Simulation summary

compound & space group & system & theory & remark & result & observed \\
\hline
WSi2C3(010) surface & No. 44 & 4.8 Å slab & PBEsol & - & electronic density of states near the Fermi level (within about 0.2 eV) 0.138 states/eV per atom & - \\
Ru3AuAl4 & No. 47 & Pd_{Ru} center (14-fold site), on 1 of 12 sublattice sites & r2SCAN+rVV10 & - & electronic density of states near the Fermi level (within about 0.4 eV) 0.210 states/eV per atom & - \\
Pd5Zn & No. 189 & V_{Zn}× center, supercell of 36 atoms & HSE06 & - & electronic density of states near the Fermi level (within about 0.4 eV) 1.012 states/eV per atom & - \\
silver tetrabromomercurate (Ag2HgBr4) & No. 121 & (101) surface plane, 10.7 Å slab & r2SCAN & - & ionization energy 6.83 eV & - \\
Zr6N5O(010) surface & No. 12 & 9.7 Å slab & PBEsol & - & calculated band-gap energy 0.00 eV & - \\
TaGeTe4 & - & Si_{Ge} center in a sheet, on 1 of 6 sublattice sites & PBEsol & - & electronic density of states near the Fermi level (within about 0.4 eV) 0.359 states/eV per atom & - \\
Sc2CrPt9 & No. 123 & B_{i}× center, supercell of 24 atoms & PBEsol & - & electronic density of states near the Fermi level (within about 0.4 eV) 0.680 states/eV per atom; spin polarization P close to the Fermi level 42.11 %; total magnetic moment per cell 5.677 μ_B; largest single-site spin moment (m_max) 2.968 μ_B & - \\
SrCa5Sn10 & Amm2 & - & LDA & doubtful: it includes the strain energy of another functional's geometry & enthalpy of formation -0.59 eV atom⁻¹ & - \\
Fr2CrSe2 & No. 72 & Cu_{Cr} center, on 1 of 6 sublattice sites & HSE06 & - & total magnetic moment per cell 19 μ_B; largest single-site spin moment (m_max) 3.546 μ_B & - \\
Zr4IrGa & No. 124 & V_{Ga}× center, 24-atom supercell, elemental reference states & optPBE-vdW & - & formation energy E_f 2.32 eV & - \\
MgCdSn4O6 & No. 8 & V_{Sn}× center (site 4 of 4), 36-atom supercell, elemental reference states & r2SCAN+rVV10 & doubtful: it includes the strain energy of another functional's geometry & formation energy E_f 2.51 eV & - \\
Sr3CuPtO6 & No. 15 & In_{Pt} center, on 1 of 4 sublattice sites & PBEsol & not the ground state & total magnetic moment per cell 3 μ_B; largest single-site spin moment (m_max) 0.459 μ_B & - \\
TaMo2CrN2 & No. 99 & V_{Cr}× center, supercell of 24 atoms & OFR2 & - & electronic density of states near the Fermi level (within about 0.4 eV) 0.463 states/eV per atom; spin polarization P close to the Fermi level -8.19 %; total magnetic moment per cell 5.823 μ_B; largest single-site spin moment (m_max) 2.337 μ_B & - \\
indium bismuthide (InBi) & No. 59 & (010) surface plane, 16.9 Å slab & PBEsol & - & work function φ 4.03 eV & - \\
RbTmO2(11-20) surface & No. 166 & 3.4 Å slab & PET-OMat-S (machine-learned potential) & - & surface energy per unit area 0.66 J/m² & - \\
CsY2F7 & No. 65 & Cl_{F} center (site 2 of 3), on 1 of 21 sublattice sites & HSE06 & - & lattice constant a 6.992 angstrom; b 11.51 angstrom; unit cell dimension c 4.515 angstrom; average of the 2 shortest interatomic distances from the doping site 2.633 angstrom; atomic volume change ΔΩ/Ω_0 1.508 % & - \\
ordered MgS0.5Te0.5 & No. 156 & - & HSE06 & - & volume 27.7 Å³ per atom & - \\
Cs2HgF5 & P4/mmm & neutral F vacancy (5-fold site), 32-atom cell & HSE06 & - & electronic density of states near the Fermi level (within about 0.4 eV) 0.346 states/eV per atom & - \\
UIr2Si2 & I4/mmm & Hf substituting for U, 1 in 6 & MS-B86bl & - & electronic density of states near the Fermi level (within about 0.4 eV) 0.914 states/eV per atom; spin polarization P close to the Fermi level 12.85 %; total magnetic moment per cell 2.202 μ_B; largest single-site spin moment (m_max) 1.874 μ_B & - \\
TaRuSi(010) surface & No. 11 & 3.7 Å slab & PBEsol & - & calculated band-gap energy 0.00 eV & bulk TaRuSi (oI36, Ima2): band gap 0 eV (a metal, no gap) \\
Sr2IrNiO6(100) surface & No. 87 & 10.9 Å slab & vdW-DF2 & - & electronic density of states near the Fermi level (within about 0.2 eV) 0.391 states/eV per atom; spin polarization P close to the Fermi level -4.66 %; largest single-site spin moment (m_max) 1.349 μ_B & - \\
Ag2Zn4AlGaSe8 & Amm2 & - & PBEsol & - & volume 23.3 Å³ per atom & - \\
ordered Si0.5Ge0.25Sn0.25 & No. 40 & P_{Ge} center, on 1 of 8 sublattice sites & PBEsol & - & substitution energy 0.25 eV & - \\
strontium peroxide (SrO2) & No. 15 & (010) surface plane, 5.7 Å slab & mBEEF & - & calculated band-gap energy 1.63 eV & - \\